Calculated properties

According to PET-OMat-S+D3(BJ) (machine-learned potential), delafossite AgInO2 [R-3m] (-3% uniaxial strain along [11-20]) has an energy relative to the unstrained cell of 5.577 meV/atom and a uniaxial stress, positive in tension of -4.032 GPa.
According to r²SCAN, Ta2BeNb3 [R-3m] has a density of 10.64 g/cm³, a mean distance to the nearest neighbour of 2.749 Å, a lattice constant a of 5.213 Å, a lattice constant c of 12.93 Å and a mean distance from the Be site to its 6 nearest neighbours of 2.628 Å.